DFT results

Ta(NtBu)(NEt2)3 adsorbed on β-Si3N4(0001) with 6.0 F and 6.0 NH per nm², adsorbed without dissociation, 0.67/nm² by RPBE-D3//r2SCAN+rVV10 (remark: not checked against measurements) -> adsorption energy (negative if bound) -0.87 eV
magnesium and hafnium co-doped zinc blende GaN, 8.33 at.% Mg and 8.33 at.% Hf on the cation sublattice, no applied stress, one SQS realization with cell contents Ga40Mg4Hf4N48 by HSE06 on r2SCAN+rVV10 geometries (remark: not checked against measurements) -> energy relative to the wurtzite phase 23.2 meV per formula unit
amorphous GaZnO_x (Ga/Zn = 1/5), Zn atom (bonded to 4 O; 3.73 Å from the defect) at an O vacancy (charge 0; the missing O was bonded to 2 Ga and 1 Zn; nearest metals Ga at 1.4 Å, Ga at 1.6 Å, Zn at 1.7 Å, Zn at 3.3 Å and Zn at 3.4 Å) by LAK on r2SCAN geometries (remark: such values missed their lab check; a learned potential made the glass) -> quadrupole coupling C_Q of ⁶⁷Zn -23.7 MHz
α-cristobalite SiO2(101) with 4.9 single silanols per nm², reaction O-Hf(C5H5)(NMe2)2* + H → O-Hf(C5H5)(NMe2)(NMeCH2)* + H2 (hydrogen abstraction by a radical; following O-H* + HfCp(NMe2)3 → O-Hf(C5H5)(NMe2)2* + HNMe2; the grafted Hf is bonded to one O of the surface), 1.63 nm² cell by r2SCAN+rVV10 (remark: not checked against measurements) -> adsorption energy before reaction (negative if bound) -0.08 eV, reaction energy (from the separated reactants to the separated products) -0.69 eV, reaction energy (from the separated reactants to the adsorbed products, before desorption) -0.74 eV, desorption energy of the gaseous product 0.05 eV
gas-phase ion-pair formation e⁻ + SiMe3(tBu) → SiMe2(tBu)⁺ + CH3⁻ + e⁻ by B2GP-PLYP-D3(BJ)//ωB97X-D3(BJ) (remark: not checked against measurements) -> thermochemical threshold energy at 0 K 9.91 eV
gas-phase silylation Cu(Me-amd) + SiH4 → Cu(SiH3) + HMe-amd, HMe-amd: N,N'-dimethylacetamidine, Me-amd: N,N'-dimethylacetamidinate by PW6B95-D3(BJ)//ωB97X-D3(BJ) (remark: not checked against measurements) -> activation enthalpy at 298 K (from separated reactants, singlet path) -15.5 kJ/mol
reaction Ru(CH3)Cp(CO)2(g) + 1/3 CH3OH(g) + 37/6 O2(g) → Ru(s) + 19/3 CO2(g) + 2 CO(g) + 14/3 H2(g) by ωB97M-V with measured sublimation enthalpies (remark: this method missed its lab check) -> reaction enthalpy at 298 K -25.05 eV
gas-phase reaction W(OEt)6 → W(OEt)5 + OEt by a collision-limit estimate on ωB97M(2)//PBE0-D3(BJ) (remark: not checked against measurements) -> log10 of an upper bound on the high-pressure rate constant in s⁻¹ (200 °C) -14.4, log10 of an upper bound on the high-pressure rate constant in s⁻¹ (300 °C) -8.2, log10 of an upper bound on the high-pressure rate constant in s⁻¹ (400 °C) -3.9
HF-treated ZnO(10-10) (wurtzite, bare before treatment, 1.5 molecules adsorbed per nm²), removal of one surface atom as H2O(g), A = 1.34 nm² per surface cell by r2SCAN+rVV10 (remark: not checked against measurements; an upper bound) -> removal energy (at the easiest site found, with any ligands taken from the surface) 2.11 eV
amorphous Al2O3, one Ar atom, at one cell's lowest site, centred 2.31 Å from the nearest atom of the undisturbed glass, closest contact Ar to O 2.54 Å by PBE0-D3(BJ) on r2SCAN+rVV10 geometries (remark: not checked against measurements; a learned potential made the glass) -> solution energy (from the free gas, negative if bound) 1.13 eV
clean Si-Co-Si trilayer-terminated CoSi2(111), C atom (in C2H6N; bonded to 3 H and N; one of 2 alike) of reacted Sn(NMe2)4 (split into C6H18N3Sn (on Co and Si) and C2H6N (on Si)), 0.91 nm⁻² coverage by RPBE ΔSCF on r2SCAN+rVV10 geometries (remark: its lab check passed, but had no case like this; other products may be lower) -> core-level C 1s binding energy (from the Fermi level, calibrated to one measured line) 285.31 eV
perovskite CaTiO3 with 1 Al for Ti and 1 F for O in 8 formula units, lowest arrangement found, stress-free, space group P1 by r2SCAN+rVV10 (remark: not checked against measurements) -> mean bond length of Ca 2.463 Å, shortest bond of Ca 2.306 Å, effective coordination number of Ca 7.8, largest displacement of Ca from its ideal site 0.28 Å, mean bond length of Ti 1.947 Å, shortest bond of Ti 1.808 Å